Calculated properties

r2SCAN meta-GGA gives Ti$_{2}$WAl (P4/mmm) a 400–700 nm absorption cross section per volume of a sphere in water in the small-particle limit of 11 μm²/μm³ and a 700–1350 nm absorption cross section per volume of a sphere in water in the small-particle limit of 4.1 μm²/μm³. r2SCAN meta-GGA predicts that HfMn2 (P63/mmc) has a 400–700 nm absorption cross section per volume of a sphere in water in the small-particle limit of 13 μm²/μm³ and a 700–1350 nm absorption cross section per volume of a sphere in water in the small-particle limit of 3.7 μm²/μm³. r2SCAN meta-GGA predicts that MoCoB3 (Cmcm) has a 400–700 nm absorption cross section per volume of a sphere in water in the small-particle limit of 14 μm²/μm³ and a 700–1350 nm absorption cross section per volume of a sphere in water in the small-particle limit of 3.7 μm²/μm³. r2SCAN meta-GGA gives Ba2RhIrN2 (Pmmm) a 400–700 nm absorption cross section per volume of a sphere in water in the small-particle limit of 28 μm²/μm³ and a 700–1350 nm absorption cross section per volume of a sphere in water in the small-particle limit of 6.1 μm²/μm³. r2SCAN+rVV10 gives ZrAt$_{2}$Cl (Cmcm) a 400–700 nm absorption cross section per volume of a sphere in water in the small-particle limit of 4.2 μm²/μm³ and a 700–1350 nm absorption cross section per volume of a sphere in water in the small-particle limit of 10 μm²/μm³. r2SCAN meta-GGA predicts that Ba$_{2}$Nb$_{5}$O$_{9}$ (P4/mmm) has a 400–700 nm absorption cross section per volume of a sphere in water in the small-particle limit of 20 μm²/μm³ and a 700–1350 nm absorption cross section per volume of a sphere in water in the small-particle limit of 9.6 μm²/μm³. r2SCAN meta-GGA predicts that Sr$_{2}$Pt$_{4}$InAl$_{3}$ (P$\bar{4}$m2) has a 400–700 nm absorption cross section per volume of a sphere in water in the small-particle limit of 30 μm²/μm³ and a 700–1350 nm absorption cross section per volume of a sphere in water in the small-particle limit of 4.5 μm²/μm³. r2SCAN meta-GGA gives LaRhPdSn2 (P21/m) a 400–700 nm absorption cross section per volume of a sphere in water in the small-particle limit of 24 μm²/μm³ and a 700–1350 nm absorption cross section per volume of a sphere in water in the small-particle limit of 7.2 μm²/μm³. r2SCAN meta-GGA gives ScIrAl (Pnma) a 400–700 nm absorption cross section per volume of a sphere in water in the small-particle limit of 14 μm²/μm³ and a 700–1350 nm absorption cross section per volume of a sphere in water in the small-particle limit of 5.0 μm²/μm³. r2SCAN+rVV10 gives Ca$_{2}$In$_{4}$Bi$_{3}$ (C2/m) a 400–700 nm absorption cross section per volume of a sphere in water in the small-particle limit of 11 μm²/μm³ and a 700–1350 nm absorption cross section per volume of a sphere in water in the small-particle limit of 3.1 μm²/μm³. r2SCAN meta-GGA predicts that Li2ZrAs2 (P-3m1) has a 400–700 nm absorption cross section per volume of a sphere in water in the small-particle limit of 16 μm²/μm³ and a 700–1350 nm absorption cross section per volume of a sphere in water in the small-particle limit of 3.7 μm²/μm³. r2SCAN meta-GGA predicts that Mg$_{6}$InGa$_{5}$ (Immm) has a 400–700 nm absorption cross section per volume of a sphere in water in the small-particle limit of 8.1 μm²/μm³ and a 700–1350 nm absorption cross section per volume of a sphere in water in the small-particle limit of 2.5 μm²/μm³. r2SCAN meta-GGA predicts that LaPd$_{2}$SnSb (P4/nmm) has a 400–700 nm absorption cross section per volume of a sphere in water in the small-particle limit of 20 μm²/μm³ and a 700–1350 nm absorption cross section per volume of a sphere in water in the small-particle limit of 7.5 μm²/μm³. r2SCAN meta-GGA gives Y$_{2}$Mg$_{15}$Zn$_{2}$ (R$\bar{3}$m) a 400–700 nm absorption cross section per volume of a sphere in water in the small-particle limit of 9.6 μm²/μm³ and a 700–1350 nm absorption cross section per volume of a sphere in water in the small-particle limit of 3.0 μm²/μm³. r2SCAN meta-GGA gives Ca4CuAuN2 (Amm2) a 400–700 nm absorption cross section per volume of a sphere in water in the small-particle limit of 23 μm²/μm³ and a 700–1350 nm absorption cross section per volume of a sphere in water in the small-particle limit of 6.5 μm²/μm³. r2SCAN meta-GGA gives Y3Mg3CuAuZn (P-6) a 400–700 nm absorption cross section per volume of a sphere in water in the small-particle limit of 24 μm²/μm³ and a 700–1350 nm absorption cross section per volume of a sphere in water in the small-particle limit of 5.3 μm²/μm³. r2SCAN meta-GGA gives TaAlGe (C2/c) a 400–700 nm absorption cross section per volume of a sphere in water in the small-particle limit of 11 μm²/μm³ and a 700–1350 nm absorption cross section per volume of a sphere in water in the small-particle limit of 5.2 μm²/μm³. r2SCAN+rVV10 predicts that maslovite (BiPtTe) has a 400–700 nm absorption cross section per volume of a sphere in water in the small-particle limit of 11 μm²/μm³ and a 700–1350 nm absorption cross section per volume of a sphere in water in the small-particle limit of 5.3 μm²/μm³. r2SCAN meta-GGA gives Y$_{3}$Rh$_{2}$B$_{2}$N$_{3}$ (I4/mmm) a 400–700 nm absorption cross section per volume of a sphere in water in the small-particle limit of 18 μm²/μm³ and a 700–1350 nm absorption cross section per volume of a sphere in water in the small-particle limit of 7.1 μm²/μm³. r2SCAN+rVV10 gives SrZr$_{2}$Se$_{4}$ (Cmcm) a 400–700 nm absorption cross section per volume of a sphere in water in the small-particle limit of 11 μm²/μm³ and a 700–1350 nm absorption cross section per volume of a sphere in water in the small-particle limit of 9.6 μm²/μm³. r2SCAN meta-GGA predicts that La$_{4}$Ni$_{2}$Ag$_{3}$ (P2/m) has a 400–700 nm absorption cross section per volume of a sphere in water in the small-particle limit of 22 μm²/μm³ and a 700–1350 nm absorption cross section per volume of a sphere in water in the small-particle limit of 5.9 μm²/μm³. r2SCAN meta-GGA predicts that TmAu (Cmcm) has a 400–700 nm absorption cross section per volume of a sphere in water in the small-particle limit of 30 μm²/μm³ and a 700–1350 nm absorption cross section per volume of a sphere in water in the small-particle limit of 4.5 μm²/μm³. r2SCAN meta-GGA gives Cm$_{3}$CoAl$_{3}$Ge$_{2}$ (P$\bar{6}$2m) a 400–700 nm absorption cross section per volume of a sphere in water in the small-particle limit of 10 μm²/μm³ and a 700–1350 nm absorption cross section per volume of a sphere in water in the small-particle limit of 3.1 μm²/μm³. r2SCAN meta-GGA gives intermetallic PaPd6Tl (P4/mmm) a 400–700 nm absorption cross section per volume of a sphere in water in the small-particle limit of 11 μm²/μm³ and a 700–1350 nm absorption cross section per volume of a sphere in water in the small-particle limit of 2.9 μm²/μm³.